Calculated properties

Task: estimate the DFT (PBEsol) result for Ni2Zn2BiAs (space group P4mm).
Answer: lowest ω_opt(Γ) (< 0 if imaginary) 75.49 1/cm

Q: What does PET-OMat-S (machine-learned potential) give for Pt2Pd2Si3Ge (space group Pm)?
A: The lowest ω_opt(Γ) (< 0 if imaginary) is 47.68 1/cm.

Task: estimate the DFT (PBEsol) result for HgZnS2 (space group P63mc).
Answer: lowest ω_opt(Γ) (< 0 if imaginary) 24.13 1/cm

Task: estimate the DFT (PBEsol) result for MgZnTe2 (space group P-4m2).
Answer: lowest ω_opt(Γ) (< 0 if imaginary) 50.64 1/cm